- Ni5GeAs2 (Immm): r²SCAN+rVV10 E_form -0.25 eV atom⁻¹
- orthorhombic Mg3Ga (Pmmn, No. 59): rev-vdW-DF2 (remark: doubtful) electronic density of states near the Fermi level (within about 0.4 eV) 0.398 states/eV per atom
- tetragonal Ba4Ga (I4/m, No. 87), neutral vacancy on the Ba sublattice, 25-atom cell, Ga-rich: BLYP (remark: doubtful: it includes the strain energy of another functional's geometry) defect formation enthalpy ΔHf 1.08 eV
- triclinic In2PSb (P1, No. 1), neutral In-on-Sb antisite (site 1 of 2), 32-atom cell, from the pure elements: LDA (remark: doubtful: it includes the strain energy of another functional's geometry) defect formation enthalpy ΔHf 1.43 eV
- gamma2-Cr5Al8, Si on the Al site (next to 9 Al and 3 Cr), 1 in 16: r²SCAN (remark: doubtful) mean dopant-site bond length (CN = 12) 2.619 angstrom
- V4CrMn3 (P4/mmm): r²SCAN unit-cell parameter a 2.862 angstrom, length of lattice vector c 11.48 angstrom
- rhombohedral AgSb2Te4 (R-3m, No. 166), nanosheet, 1 layer: r²SCAN+D3(BJ) E_form -0.06 eV atom⁻¹
- rhombohedral Ta2VFe3 (R-3m, No. 166), neutral vanadium-on-Fe antisite, 24-atom cell, from the pure elements: r²SCAN (remark: doubtful) defect formation enthalpy ΔHf -0.09 eV